Task: estimate the r²SCAN+rVV10 result for Ag(HF2)2 (Fddd).
Answer: electrons per atom (filled shells, Ag 4d) 9.3, band centre from the valence band top (filled shells, Ag 4d) -2.01 eV, electrons per atom (filled shells, H 1s) 0.3, band centre from the valence band top (filled shells, H 1s) -7.03 eV, electrons per atom (filled shells, F 2p) 5.6 and band centre from the valence band top (filled shells, F 2p) -3.10 eV

Task: estimate the r²SCAN+rVV10 result for CN3SO2F3 (P2_1/c).
Answer: electrons per atom (filled shells, O 2p) 4.7, band centre from the valence band top (filled shells, O 2p) -2.31 eV, electrons per atom (filled shells, F 2p) 5.2 and band centre from the valence band top (filled shells, F 2p) -4.89 eV

Q: What does r²SCAN give for CsTlCdF6 (cesium thallium cadmium fluoride) (Imma)?
A: The electrons per atom (filled shells, Cs 5p) is 6.0, the band centre from the valence band top (filled shells, Cs 5p) is -5.82 eV, the electrons per atom (filled shells, Tl 6s) is 0.6, the band centre from the valence band top (filled shells, Tl 6s) is -5.41 eV, the electrons per atom (filled shells, Tl 6p) is 0.5 and the band centre from the valence band top (filled shells, Tl 6p) is -3.18 eV.

Task: estimate the r²SCAN result for Ca3Au2Ga9 intermetallic (Immm).
Answer: electrons per atom (filled shells, Au 5d) 9.6, band centre from the Fermi level (filled shells, Au 5d) -5.37 eV, electrons per atom (filled shells, Ga 4s) 1.1, band centre from the Fermi level (filled shells, Ga 4s) -6.81 eV, electrons per atom (filled shells, Ga 4p) 2.4 and band centre from the Fermi level (filled shells, Ga 4p) -3.52 eV

Task: estimate the r²SCAN result for CaAg4Zn2 (I4/mmm).
Answer: electrons per atom (filled shells, Ag 4d) 9.9, band centre from the Fermi level (filled shells, Ag 4d) -5.19 eV, electrons per atom (filled shells, Zn 3d) 10 and band centre from the Fermi level (filled shells, Zn 3d) -7.57 eV

Task: estimate the r²SCAN+U+rVV10 result for MnOHBr (C2/m).
Answer: electrons per atom (filled shells, Mn 3d) 5.2, band centre from the valence band top (filled shells, Mn 3d) -2.61 eV, electrons per atom (filled shells, O 2p) 5.2, band centre from the valence band top (filled shells, O 2p) -4.19 eV, electrons per atom (filled shells, H 1s) 0.3 and band centre from the valence band top (filled shells, H 1s) -6.73 eV

Task: estimate the r²SCAN+rVV10 result for C24H24Cu2N6O12 (P-1).
Answer: electrons per atom (filled shells, C 2p) 2.7, band centre from the valence band top (filled shells, C 2p) -5.20 eV, electrons per atom (filled shells, O 2p) 4.7 and band centre from the valence band top (filled shells, O 2p) -3.62 eV

Task: estimate the r²SCAN result for Sr2Rh4ZnGa3 intermetallic (P-4m2).
Answer: electrons per atom (filled shells, Rh 4d) 8.6, band centre from the Fermi level (filled shells, Rh 4d) -2.05 eV, electrons per atom (filled shells, Zn 3d) 10, band centre from the Fermi level (filled shells, Zn 3d) -7.04 eV, electrons per atom (filled shells, Ga 4s) 1.3 and band centre from the Fermi level (filled shells, Ga 4s) -6.59 eV

Task: estimate the r²SCAN result for ScPtSi (scandium platinum silicide) (Pnma).
Answer: electrons per atom (filled shells, Sc 3d) 1.8, band centre from the Fermi level (filled shells, Sc 3d) -2.51 eV, electrons per atom (filled shells, Pt 5d) 8.9, band centre from the Fermi level (filled shells, Pt 5d) -4.38 eV, electrons per atom (filled shells, Si 3p) 3.2 and band centre from the Fermi level (filled shells, Si 3p) -3.79 eV

Task: estimate the r²SCAN result for HfMnPt2 intermetallic (P4/mmm).
Answer: electrons per atom (filled shells, Hf 5d) 3.0, band centre from the Fermi level (filled shells, Hf 5d) -3.82 eV, electrons per atom (filled shells, Mn 3d) 5.6, band centre from the Fermi level (filled shells, Mn 3d) -3.12 eV, electrons per atom (filled shells, Pt 5d) 8.9 and band centre from the Fermi level (filled shells, Pt 5d) -4.32 eV

Q: What does r²SCAN+rVV10 give for N2O4 (P2_1/c)?
A: The electrons per atom (filled shells, N 2p) is 2.0, the band centre from the valence band top (filled shells, N 2p) is -7.41 eV, the electrons per atom (filled shells, O 2p) is 4.2 and the band centre from the valence band top (filled shells, O 2p) is -4.21 eV.

Q: What does r²SCAN+rVV10 give for K2UBr6 (potassium uranium bromide) (P-31m)?
A: The electrons per atom (filled shells, K 3p) is 6.0, the band centre from the valence band top (filled shells, K 3p) is -13.13 eV, the electrons per atom (filled shells, U 6d) is 2.2, the electrons per atom (filled shells, U 5f) is 2.8, the band centre from the valence band top (filled shells, U 5f) is -0.79 eV and the electrons per atom (filled shells, Br 4p) is 5.4.

Task: estimate the r²SCAN+rVV10 result for Ba3Te2Se (Immm).
Answer: electrons per atom (filled shells, Se 4p) 5.5 and band centre from the valence band top (filled shells, Se 4p) -1.16 eV

Task: estimate the r²SCAN result for Cd2Os(CN)6 (P-31m).
Answer: electrons per atom (filled shells, N 2p) 3.9 and band centre from the valence band top (filled shells, N 2p) -3.65 eV

Q: What does r²SCAN+rVV10 give for C9H14CuF3O3S (P-1)?
A: The electrons per atom (filled shells, O 2p) is 4.8, the band centre from the valence band top (filled shells, O 2p) is -4.62 eV, the electrons per atom (filled shells, S 3p) is 1.4, the band centre from the valence band top (filled shells, S 3p) is -7.60 eV, the electrons per atom (filled shells, F 2p) is 5.1 and the band centre from the valence band top (filled shells, F 2p) is -7.00 eV.

Q: What does r²SCAN give for Y3Rh2Ag intermetallic (P4/mmm)?
A: The electrons per atom (filled shells, Y 4d) is 2.0, the band centre from the Fermi level (filled shells, Y 4d) is -2.33 eV, the electrons per atom (filled shells, Rh 4d) is 8.4, the band centre from the Fermi level (filled shells, Rh 4d) is -2.51 eV, the electrons per atom (filled shells, Ag 4d) is 9.7 and the band centre from the Fermi level (filled shells, Ag 4d) is -5.26 eV.

Task: estimate the r²SCAN result for PtAgBi (F-43m).
Answer: electrons per atom (filled shells, Bi 6p) 3.2 and band centre from the Fermi level (filled shells, Bi 6p) -3.56 eV

Q: What does r²SCAN give for VLaON (P4/nmm)?
A: The electrons per atom (filled shells, O 2p) is 4.6, the band centre from the Fermi level (filled shells, O 2p) is -5.08 eV, the electrons per atom (filled shells, N 2p) is 4.1 and the band centre from the Fermi level (filled shells, N 2p) is -5.33 eV.

Q: What does r²SCAN give for NbCrMnAl intermetallic (F-43m)?
A: The electrons per atom (filled shells, Al 3p) is 2.5 and the band centre from the Fermi level (filled shells, Al 3p) is -3.02 eV.

Q: What does r²SCAN+rVV10 give for C26H26O8 (P-1)?
A: The electrons per atom (filled shells, C 2p) is 2.7, the band centre from the valence band top (filled shells, C 2p) is -4.33 eV, the electrons per atom (filled shells, H 1s) is 0.7, the band centre from the valence band top (filled shells, H 1s) is -4.99 eV, the electrons per atom (filled shells, O 2p) is 4.6 and the band centre from the valence band top (filled shells, O 2p) is -3.44 eV.

Task: estimate the r²SCAN result for FeCo2Ni intermetallic (I-4m2).
Answer: electrons per atom (filled shells, Fe 3d) 6.7, band centre from the Fermi level (filled shells, Fe 3d) -3.04 eV, electrons per atom (filled shells, Co 3d) 7.8, band centre from the Fermi level (filled shells, Co 3d) -2.70 eV, electrons per atom (filled shells, Ni 3d) 8.8 and band centre from the Fermi level (filled shells, Ni 3d) -2.20 eV

Q: What does r²SCAN give for LiCuZrS3 (P21/m)?
A: The electrons per atom (filled shells, Cu 3d) is 9.7, the band centre from the valence band top (filled shells, Cu 3d) is -2.43 eV, the electrons per atom (filled shells, Zr 4d) is 2.7, the electrons per atom (filled shells, S 3p) is 4.8 and the band centre from the valence band top (filled shells, S 3p) is -3.14 eV.

Q: What does r²SCAN give for Sr3Al2ZrO8 (P-3m1)?
A: The electrons per atom (filled shells, Al 3p) is 0.7, the band centre from the valence band top (filled shells, Al 3p) is -3.03 eV, the electrons per atom (filled shells, Zr 4d) is 1.9, the band centre from the valence band top (filled shells, Zr 4d) is -3.82 eV, the electrons per atom (filled shells, O 2p) is 5.2 and the band centre from the valence band top (filled shells, O 2p) is -2.28 eV.

Q: What does r²SCAN give for SrAu2Zn2In intermetallic (P-3m1)?
A: The electrons per atom (filled shells, In 5p) is 3.0 and the band centre from the Fermi level (filled shells, In 5p) is -3.47 eV.

Q: What does r²SCAN give for Hf2Cu2In intermetallic (P4/mbm)?
A: The electrons per atom (filled shells, Hf 5d) is 3.2, the band centre from the Fermi level (filled shells, Hf 5d) is -2.39 eV, the electrons per atom (filled shells, Cu 3d) is 9.6, the band centre from the Fermi level (filled shells, Cu 3d) is -3.90 eV, the electrons per atom (filled shells, In 5s) is 1.1 and the band centre from the Fermi level (filled shells, In 5s) is -6.58 eV.

Task: estimate the r²SCAN result for BaIr6In12 intermetallic (R-3m).
Answer: electrons per atom (filled shells, Ba 5p) 5.9, band centre from the Fermi level (filled shells, Ba 5p) -14.36 eV, electrons per atom (filled shells, Ir 5d) 8.2, band centre from the Fermi level (filled shells, Ir 5d) -2.22 eV, electrons per atom (filled shells, In 5s) 1.1 and band centre from the Fermi level (filled shells, In 5s) -5.79 eV

Q: What does r²SCAN give for SrPdCuAl intermetallic (R3m)?
A: The electrons per atom (filled shells, Pd 4d) is 9.5, the band centre from the Fermi level (filled shells, Pd 4d) is -3.44 eV, the electrons per atom (filled shells, Cu 3d) is 9.8, the band centre from the Fermi level (filled shells, Cu 3d) is -3.10 eV, the electrons per atom (filled shells, Al 3p) is 2.7 and the band centre from the Fermi level (filled shells, Al 3p) is -2.58 eV.

Task: estimate the r²SCAN+rVV10 result for C14H24Cu2O18 (P-1).
Answer: electrons per atom (filled shells, Cu 3d) 9.2, band centre from the valence band top (filled shells, Cu 3d) -1.86 eV, electrons per atom (filled shells, H 1s) 0.4, band centre from the valence band top (filled shells, H 1s) -7.15 eV, electrons per atom (filled shells, C 2p) 2.5 and band centre from the valence band top (filled shells, C 2p) -5.21 eV

Q: What does r²SCAN give for Sc3Au4Ga2 intermetallic (C2/m)?
A: The electrons per atom (filled shells, Sc 3d) is 1.8, the band centre from the Fermi level (filled shells, Sc 3d) is -2.35 eV, the electrons per atom (filled shells, Au 5d) is 9.5, the band centre from the Fermi level (filled shells, Au 5d) is -5.23 eV, the electrons per atom (filled shells, Ga 4s) is 1.3 and the band centre from the Fermi level (filled shells, Ga 4s) is -6.96 eV.

Task: estimate the r²SCAN result for Ba2Au3Ga4Ge (barium gold gallium germanide) (P-4m2).
Answer: electrons per atom (filled shells, Ba 5p) 6.0, band centre from the Fermi level (filled shells, Ba 5p) -13.46 eV, electrons per atom (filled shells, Au 5d) 9.6, band centre from the Fermi level (filled shells, Au 5d) -4.89 eV, electrons per atom (filled shells, Ga 4s) 1.4 and band centre from the Fermi level (filled shells, Ga 4s) -6.01 eV

Q: What does r²SCAN+rVV10 give for Sn2I3Br (P-3m1)?
A: The electrons per atom (filled shells, Sn 5s) is 2.0, the band centre from the valence band top (filled shells, Sn 5s) is -5.42 eV, the electrons per atom (filled shells, Sn 5p) is 1.6, the electrons per atom (filled shells, I 5p) is 5.2, the band centre from the valence band top (filled shells, I 5p) is -2.15 eV and the electrons per atom (filled shells, Br 4p) is 5.4.

Q: What does r²SCAN give for MoFeP2 (molybdenum iron phosphide) (P6_3/mmc)?
A: The electrons per atom (filled shells, Mo 4d) is 5.5, the band centre from the Fermi level (filled shells, Mo 4d) is -3.42 eV, the electrons per atom (filled shells, Fe 3d) is 6.9, the band centre from the Fermi level (filled shells, Fe 3d) is -2.80 eV, the electrons per atom (filled shells, P 3p) is 3.6 and the band centre from the Fermi level (filled shells, P 3p) is -4.83 eV.